Simulation summary

## Ti in place of one Co atom in the top plane of the Co/Si-terminated CoSi2(110) surface
r2SCAN+rVV10 on rescaled rev-vdW-DF2 geometries results
remark: the same calculation in rev-vdW-DF2 missed its lab check on pure metals; reference state: metastable, as the impurity lies lower away from the site
segregation energy E_seg with respect to the same type of site at a depth of 3.8 Å (negative if this site is favoured): -1.87 eV

## one W-for-Al substitution 2.9 Å deep in NiAl(100) with Al termination
RPBE on rescaled rev-vdW-DF2 geometries results
remark: the same calculation in rev-vdW-DF2 missed its lab check on pure metals
segregation energy E_seg with respect to the same type of site at a depth of 5.7 Å (negative if this site is favoured): -0.14 eV

## Hf (P6₃/mmc), (0001) intrinsic stacking fault of type I2 with an F interstitial
DFT (r2SCAN) results
remark: not checked against measurements
E_seg at the most favorable fault site, negative for attraction to the fault: -0.161 eV

## Pt (Fm-3m), Rh on Pt's site at the intrinsic stacking fault on (111)
DFT (r2SCAN) results
remark: not checked against measurements; this method probably overstates the magnetism
E_seg at the site nearest the fault plane, negative for binding: 0.018 eV
ΔE_seg (most favorable site near the fault, negative = segregation favored): -0.019 eV